When a native Ta interstitial (Ta_i) in monoclinic GeTa2O6 (Cc) (in the growth environment that most promotes this defect) is calculated with r2SCAN with HSE06 band edges (remark: further charges may be stable), the E_form (E_F at midgap) is 3.38 eV. When an O vacancy (V_O) in orthorhombic MgCd2ZnO4 (Imma) (Wyckoff position 8i (0.23, 0.25, 0.49), at the chemical potential limit that most favours the defect) is calculated with r2SCAN with HSE06 band edges (remark: further charges may be stable), the E_form (E_F at midgap) is -0.53 eV. We ran r2SCAN with HSE06 band edges on In-site Mg (Mg_In) in rhombohedral Sr3InRhO6 (R-3c) (in the growth environment that most promotes this defect) (remark: further charges may be stable) and found that its E_form (E_F at midgap) is -0.34 eV. We ran r2SCAN with HSE06 band edges on O-site F (F_O) in tetragonal NbO2 (niobium dioxide) (I41/a) (16f (0.1, 0.4, 0.01), growth conditions giving the lowest defect formation energy) (remark: further charges may be stable) and found that its E_form (E_F at midgap) is 0.00 eV. When a native Ba interstitial (Ba_i) in cubic BZO (Pm-3m) (in the growth environment that most promotes this defect) is calculated with r2SCAN with HSE06 band edges, the E_form (E_F at midgap) is 4.10 eV. We ran r2SCAN with HSE06 band edges on Ti on Nb's site in Ca2LaNbO6 (Pc) (in the growth that favours it most) and found that its E_form (E_F at midgap) is 0.11 eV. When a Ba-on-Dy antisite (Ba_Dy) in double perovskite Ba2DySbO6 (in the growth environment that most promotes this defect) is calculated with r2SCAN with HSE06 band edges (remark: further charges may be stable), the E_form (E_F at midgap) is 0.41 eV. When a Sc-on-Y antisite (Sc_Y) in trigonal Y2ScN3 (P-3m1) (in the growth environment that most promotes this defect) is calculated with r2SCAN with HSE06 band edges, the E_form (E_F at midgap) is 0.23 eV. We ran r2SCAN with HSE06 band edges on Cl on O's site in Mg2SiO4 (Fd-3m) (in the growth that favours it most) and found that its E_form (E_F at midgap) is 2.53 eV. When Li on Mg's site in Ca2MgWO6 (P21/c) (in the growth that favours it most) is calculated with r2SCAN with HSE06 band edges, the E_form (E_F at midgap) is 0.35 eV. When interstitial H in K3(SeO4)F (I4/mcm) (in the growth that favours it most) is calculated with r2SCAN with HSE06 band edges, the E_form (E_F at midgap) is 1.04 eV. We ran r2SCAN with HSE06 band edges on F on O's site in Mg2(SeO3)F2 (Pnma) (site 4c at 0.16 0.25 0.1, in the growth that favours it most) and found that its E_form (E_F at midgap) is 1.22 eV. When Zn-site Li (Li_Zn) in hexagonal BaZn(CO3)F2 (P63/m) (in the growth environment that most promotes this defect) is calculated with r2SCAN with HSE06 band edges (remark: further charges may be stable), the E_form (E_F at midgap) is -0.52 eV. When Ti-site Al (Al_Ti) in triclinic HfTiO4 (hafnium titanate) (P-1) (in the growth environment that most promotes this defect) is calculated with r2SCAN with HSE06 band edges (remark: further charges may be stable), the E_form (E_F at midgap) is 0.58 eV. When a N-on-O antisite (N_O) in monoclinic C12H16CaK2N12O16 (C2/m) (Wyckoff 8j, x = 0.2, y = 0.15, z = 0.68, at equilibrium with the decomposition phases) is calculated with r2SCAN+rVV10 with HSE06 band edges, the E_form (E_F at midgap) is 1.42 eV. We ran r2SCAN with HSE06 band edges on In-site Gd (Gd_In) in monoclinic Cu2In2SeS3 (C2) (in the growth environment that most promotes this defect) and found that its E_form (E_F at midgap) is 1.14 eV. When a native Rb interstitial (Rb_i) in NASICON-type RbSn2(PO4)3 (in the growth environment that most promotes this defect) is calculated with r2SCAN with HSE06 band edges, the E_form (E_F at midgap) is 1.66 eV. When a Si-on-Ti antisite (Si_Ti) in monoclinic CaTiSiO5 (calcium titanium silicate) (C2/c) (in the growth environment that most promotes this defect) is calculated with r2SCAN with HSE06 band edges, the E_form (E_F at midgap) is 0.63 eV. When Al on Ge's site in yavapaiite-type BaGe(PO4)2 (C2/m) (in the growth that favours it most) is calculated with r2SCAN with HSE06 band edges (remark: further charges may be stable), the E_form (E_F at midgap) is -0.70 eV. When O-site N (N_O) in o'-diphosphorus pentoxide (Wyckoff 4c, x = 0.23, y = 0.25, z = 0.01, in the chemical potential limit that most favors the defect) is calculated with r2SCAN+rVV10 with HSE06 band edges (remark: further charges may be stable), the E_form (E_F at midgap) is 1.16 eV. When O-site Cl (Cl_O) in trigonal Ti2SnO6 (P-31m) (in the growth environment that most promotes this defect) is calculated with r2SCAN with HSE06 band edges (remark: further charges may be stable), the E_form (E_F at midgap) is 0.98 eV. When W on Ga's site in ZnInGaO4 (R3m) (in the growth that favours it most) is calculated with r2SCAN with HSE06 band edges (remark: further charges may be stable), the E_form (E_F at midgap) is -1.18 eV. We ran r2SCAN with HSE06 band edges on Ba-site Gd (Gd_Ba) in hexagonal Ba3(BO3)P (P63/mmc) (2b site (0, 0, 0.25), under growth conditions most favorable to the defect) (remark: further charges may be stable) and found that its E_form (E_F at midgap) is 0.69 eV. We ran r2SCAN with HSE06 band edges on H in an interstitial position (H_i) in orthorhombic BaMgO2 (Cmcm) (in the growth environment that most promotes this defect) and found that its E_form (E_F at midgap) is 0.69 eV. We ran r2SCAN with HSE06 band edges on La-site Tm (Tm_La) in monoclinic SrLaMgTaO6 (Pc) (in the growth environment that most promotes this defect) (remark: further charges may be stable) and found that its E_form (E_F at midgap) is 0.64 eV. When Ca-site Eu (Eu_Ca) in titanite-type CaGe2O5 (C2/c) (in the growth environment that most promotes this defect) is calculated with r2SCAN with HSE06 band edges, the E_form (E_F at midgap) is -0.47 eV. We ran r2SCAN with HSE06 band edges on Ta-site W (W_Ta) in 6H-Ba4Ta2O9 (P63/m) (in the growth environment that most promotes this defect) (remark: further charges may be stable) and found that its E_form (E_F at midgap) is -0.43 eV. When Nb-site W (W_Nb) in orthorhombic KNb3O8 (potassium triniobate) (Cmcm) (8f (0, 0.37, 0.06), growth conditions giving the lowest defect formation energy) is calculated with r2SCAN with HSE06 band edges (remark: further charges may be stable), the E_form (E_F at midgap) is -1.36 eV. When Mn on Cu's site in chalcopyrite CuInS2 (I-42d) (in the growth that favours it most) is calculated with r2SCAN with HSE06 band edges (remark: further charges may be stable), the E_form (E_F at midgap) is 0.04 eV. We ran r2SCAN with HSE06 band edges on Zn-site Al (Al_Zn) in orthorhombic ZnSe2O5 (zinc diselenite) (Pbcn) (at the chemical potentials of the host's decomposition phases) and found that its E_form (E_F at midgap) is 0.95 eV. We ran r2SCAN with HSE06 band edges on Hf-site B (B_Hf) in orthorhombic HfO2 (hafnia) (Pca21) (in the growth environment that most promotes this defect) and found that its E_form (E_F at midgap) is 1.25 eV. When Th-site Ho (Ho_Th) in monoclinic Rb4ThMo4O16 (C2/c) (in the growth environment that most promotes this defect) is calculated with r2SCAN with HSE06 band edges, the E_form (E_F at midgap) is 0.57 eV.